DFT results

At the vdW-DF3-opt1 level, Mo3S3SeTe2 (space group Cm) shows a direction-averaged hole mass mh (harmonic mean) of 1.088 m_0.
At the DFT-HSE06 level, ordered ZnSn0.5Si0.5P2 (space group C2) shows a direction-averaged hole mass mh (harmonic mean) of 0.266 m_0 and a mixing enthalpy with respect to I-42d ZnSnP2 and I-42d ZnSiP2 of 8.489 meV atom⁻¹.
According to HISS, ordered Cd0.6Zn0.4Te0.6Se0.4 (space group Cm) has a direction-averaged hole mass mh (harmonic mean) of 0.275 m_0 and a mixing enthalpy with respect to Cm Cd3Zn2Se5 and Cm Cd3Zn2Te5 of 16.68 meV atom⁻¹.
According to DFT-r2SCAN, SrCaCd2P3 (space group Cm) has a direction-averaged hole mass mh (harmonic mean) of 0.381 m_0 and a mixing enthalpy with respect to C2/m Sr2Cd2P3 and C2/m Ca2Cd2P3 of 7.089 meV atom⁻¹.
At the DFT-r2SCAN level, Mg6NiO8 (space group Fm-3m) (remark: doubtful) shows a direction-averaged hole mass mh (harmonic mean) of 3.966 m_0.
According to DFT-PBEsol, RbAlS2 (space group C2/c) has a direction-averaged hole mass mh (harmonic mean) of 1.563 m_0, a modulus of rigidity (Hill average) of 8.88 GPa, a Young's modulus E in the Hill approximation of 22.75 GPa, a median of the energy distribution of optical transitions of 7.015 eV, a ν_VRH of 0.282 and an aggregate compressional wave velocity VP of 3.324 km s⁻¹.
According to rVV10, a free-standing 2D crystal of Pb2CdO2I2 (space group C2/m) (layer number N = 1) (remark: doubtful) has a direction-averaged hole mass mh (harmonic mean) of 0.492 m_0.
According to DFT-HSE06, Rb2H2Te (space group C2/c) (remark: doubtful) has a direction-averaged hole mass mh (harmonic mean) of 3.201 m_0.
At the GAM level, NaAg3ZrSeS3 (space group R3m) shows a direction-averaged hole mass mh (harmonic mean) of 0.872 m_0, a modulus of rigidity (Hill average) of 10.25 GPa, a Young's modulus E in the Hill approximation of 26.74 GPa, a highest Γ-point phonon frequency of the simulation cell of 336.7 cm-1, a mixing enthalpy with respect to P-43m NaAg3ZrSe4 and P-43m NaAg3ZrS4 of -0.715 meV atom⁻¹ and a ν_VRH of 0.304.
According to DFT-PBEsol, Al2Si2O7 (space group C2/m) has a direction-averaged hole mass mh (harmonic mean) of 1.969 m_0, a modulus of rigidity (Hill average) of 79.65 GPa, a Young's modulus E in the Hill approximation of 210.9 GPa, a ν_VRH of 0.324 and an aggregate compressional wave velocity VP of 9.448 km s⁻¹.
According to DFT-r2SCAN, Sr4CrFeO6 (space group C2/m) (remark: not the ground state; doubtful: the run may have ended in a false, metastable or unconverged electronic or spin state) has a direction-averaged hole mass mh (harmonic mean) of 2.052 m_0 and a largest single-site spin moment (m_max) of 3.420 μB.
According to DFT-r2SCAN, ordered LaSe1.5S0.5 (space group Imm2) (remark: doubtful) has a direction-averaged hole mass mh (harmonic mean) of 0.557 m_0.